Simulation summary

monoclinic Zn3Cd2MgO6 (space group Cm), +2.4% biaxial strain in the (100) plane by mBJ => effective mass of electrons 0.34 mₑ
tetragonal Al2CuNi (space group P4/mmm), -4.5% biaxial strain in the (110) plane by DFT-r2SCAN => D(E) averaged from about 0.2 eV below to about 0.2 eV above EF 0.231 states/eV per atom, average Fermi velocity 9.153 10⁵ m/s
hexagonal InScMgC (space group P-6m2) by SevenNet-l3i5 (machine-learned potential) => Hill shear modulus 25.61 GPa, E_Hill 66.24 GPa, elastic constant C11 107.3 GPa, elastic constant C12 29.82 GPa, elastic constant C13 31.46 GPa, elastic constant C33 83.78 GPa
CsRbAgAuCl6 (space group F-43m) by DFT-r2SCAN => density ρ 4.553 g/cm³, average nearest-neighbor distance ⟨dNN⟩ 2.755 angstrom, a-axis lattice constant 10.24 angstrom, ⟨dNN⟩ (Au site, 6-fold coordination) 2.532 angstrom
hexagonal La2O3 (space group P-3m1) by DFT-PBE => total (electronic + ionic) dielectric constant 30.6; vs lab value: static permittivity 30 (approximate)
Sc3Ga5BAl3N12 (space group P31m), -3% biaxial strain in the (10-10) plane by SCAN => calculated Eg 2.55 eV
Gd2Co3Ga9 (space group Cmcm) by PBE+U => total magnetic moment per atom 0.00 Bohr magnetons per atom
orthorhombic ZnGeN2 by HSE06@PBE => calculated smallest valence-to-conduction band gap at the same k-point 3.260 eV; vs lab value: band gap 3.4 eV (direct)
ScTaFe3Pt3 (space group P-4m2) by DFT (LDA) (remark: doubtful: it includes the strain energy of another functional's geometry) => enthalpy of formation -0.53 eV per atom
ZrSSe, two-dimensional crystal by vdW-DF-C09 (remark: doubtful) => EA 5.13 eV
hexagonal CuRh (space group P-6m2) by revPBE (remark: doubtful) => total magnetic moment per atom 0.15 Bohr magnetons per atom
PtSe2, sheet, -0.5% uniaxial strain in its plane, at right angles to a shortest lattice vector by LAK => calculated smallest valence-to-conduction band gap at the same k-point 1.884 eV
CsAu3O2 (space group P-3m1) by PBEsol+U (remark: doubtful: it relaxed to a cell whose proportions differ from the given one's by over 8%; without LO-TO splitting) => top zone-centre optical mode 525 cm⁻¹
tetragonal GaZnMn6C2 (space group P4/mmm) by WC => D(E) averaged from about 0.2 eV below to about 0.2 eV above EF 0.834 states/eV per atom, near-EF spin polarization -42.28 %, largest on-site spin moment 2.084 μ_B
BeBrCl (space group Ima2) by r2SCAN+D3(BJ) => average volume per atom 24.2 Å^3/atom
Sb2S3, two-dimensional crystal, +0.8% uniaxial strain along a shortest lattice vector by HSE06@PBE => calculated Eg 1.19 eV